Computed values

* LaScAs [P4/nmm, #129]: MACE-MPA-0 (machine-learned potential) (remark: without LO-TO splitting) highest Γ-point phonon frequency 256 cm-1
* HfVF6 [Fm-3m]: HSE06 (remark: without LO-TO splitting) highest Γ-point phonon frequency 661 cm-1
* Hf₄AgZnN₂ [P6̄m2, #187]: PET-MAD-S 1.6 (machine-learned potential) (remark: without LO-TO splitting) highest Γ-point phonon frequency 526 cm-1
* CaSnN₂ [I4̄2d, #122]: r²SCAN (remark: without LO-TO splitting) highest Γ-point phonon frequency 667 cm-1
* LiAlI₄ [I4̄, #82], ε_biax = -1.5% in the (100) plane: PBEsol (remark: without LO-TO splitting) highest Γ-point phonon frequency 337 cm-1
* ScInS₂ [R3m, #160]: SG4 (remark: without LO-TO splitting) highest Γ-point phonon frequency 320 cm-1
* Bi2O3 [R-3c]: PBEsol (remark: without LO-TO splitting) highest Γ-point phonon frequency 510 cm-1
* CrNi [P4/mmm]: HSE06 (remark: without LO-TO splitting) highest Γ-point phonon frequency 321 cm-1
* Rh₃Sn [I4/mmm, #139]: HSE06 (remark: without LO-TO splitting) highest Γ-point phonon frequency 229 cm-1
* MgSc2GeO6 [P-3m1]: SevenNet-l3i5 (machine-learned potential) (remark: without LO-TO splitting) highest Γ-point phonon frequency 763 cm-1
* A15 W, uniaxial strain ε = +0.5% along [110]: MACE-MPA-0 (machine-learned potential) (remark: without LO-TO splitting) highest Γ-point phonon frequency 185 cm-1
* KLiCu₂Br₄ [I222, #23], uniaxial strain ε = -0.5% along [010]: PBEsol+D3 (remark: without LO-TO splitting) highest Γ-point phonon frequency 357 cm-1
* SrPtAs₂O₈ [C2/m, #12]: PBEsol (remark: without LO-TO splitting) highest Γ-point phonon frequency 898 cm-1
* Mg₃Cd₃Se₅Te [P3m1, #156], uniaxial strain ε = -1.6% along [0001]: PBEsol (remark: without LO-TO splitting) highest Γ-point phonon frequency 304 cm-1
* Ag₂InGaSe₂Te₂ [C2, #5], ε_biax = +2% in the (001) plane: PET-OMAD-S+D3(BJ) (machine-learned potential) (remark: without LO-TO splitting) highest Γ-point phonon frequency 219 cm-1
* BiAsSe₃ [R3m, #160], at a pressure of 3 GPa: r2SCAN+D3(BJ) (remark: without LO-TO splitting) highest Γ-point phonon frequency 228 cm-1